crystal  functional  remark  energy barrier for the surface reaction from the adsorbed initial state [eV]
the reaction CHCCHCCH* → CHCCH* + CHC* on Mo(110)  r²SCAN+rVV10//rev-vdW-DF2  the same calculation in rev-vdW-DF2 missed its lab check; the barrier may be too low, as DFT didn't follow the whole path  1.03
dissociation of adsorbed Rh(CH2CHCHCH2) into Rh* and CH2CHCHCH2* on Rh(211)  rev-vdW-DF2  this method missed its lab check; the saddle is mainly another motion than the bond's breaking  0.33